We ran DFT (r2SCAN) on strontianite (SrCO3) (space group Pnma) and found that its magnetic moment is 0.0 μB per atom.
We ran DFT (r2SCAN) on Sc3Hf2N4 (space group C2/m) and found that its magnetic moment is 0.0 μB per atom.
When LaY2Co (space group Pnma) is calculated with DFT (r2SCAN), the magnetic moment is 0.1 μB per atom.
We ran hybrid DFT (HSE06) on Sc2ZrO5 (space group Pnma) and found that its magnetic moment is 0.0 μB per atom.
We ran rev-vdW-DF2 on BiCuO2 (space group P21/m) and found that its magnetic moment is 0.0 μB per atom.
We ran r2SCAN+rVV10 on ZnAlAsSe (space group Pmn21) and found that its magnetic moment is 0.0 μB per atom.
When CoPtF6 (space group R-3) is calculated with DFT (r2SCAN), the magnetic moment is 0.4 μB per atom.
We ran PBE0 on Y2Te4O11 (space group C2/c) and found that its magnetic moment is 0.0 μB per atom.
We ran DFT (r2SCAN) on CsMgScS3 (space group Cmcm) and found that its magnetic moment is 0.0 μB per atom.
When Bi2OS2 (space group P4/nmm) is calculated with vdW-DF-cx, the magnetic moment is 0.0 μB per atom.
When Mg2SiSe4 (space group Pnma) is calculated with hybrid DFT (HSE06), the magnetic moment is 0.0 μB per atom.
We ran hybrid DFT (HSE06) on La2(CN2)3 (space group R-3c) and found that its magnetic moment is 0.0 μB per atom.
We ran DFT (r2SCAN) on Nd2Fe12P7 (space group P-6) (remark: 4f moments left out; the magnetic order is undecided) and found that its magnetic moment is 0.0 μB per atom.
When W7Al (space group Im-3m) is calculated with DFT (r2SCAN) (remark: the magnetic order is undecided), the magnetic moment is 0.0 μB per atom.
We ran DFT (r2SCAN) on Cu3NbTe3S (space group R3m) and found that its magnetic moment is 0.0 μB per atom.
We ran r2SCAN+rVV10 on MgPt2Sn2 (space group Pmmn) and found that its magnetic moment is 0.0 μB per atom.
When Sn4SiSe6 (space group Cc) is calculated with r2SCAN+rVV10, the magnetic moment is 0.0 μB per atom.
We ran DFT (r2SCAN) on Ca3Ni4Si4 (space group Immm) and found that its magnetic moment is 0.0 μB per atom.
When Sc2RuGe2 (space group P4/mbm) is calculated with DFT (r2SCAN), the magnetic moment is 0.0 μB per atom.
When AgFe2Mo3O12 (space group P-1) is calculated with r2SCAN+U, the magnetic moment is 0.0 μB per atom.
We ran DFT (r2SCAN) on Gd2S3-type Y2O3 and found that its magnetic moment is 0.0 μB per atom.
When Cu2Ga2TeS3 (space group C2) is calculated with DFT (r2SCAN), the magnetic moment is 0.0 μB per atom.
When Sm3AuO6 (space group P-1) is calculated with DFT (r2SCAN) (remark: 4f moments left out), the magnetic moment is 0.0 μB per atom.
We ran DFT (r2SCAN) on ThOs2Al2B (space group P4/mmm) and found that its magnetic moment is 0.0 μB per atom.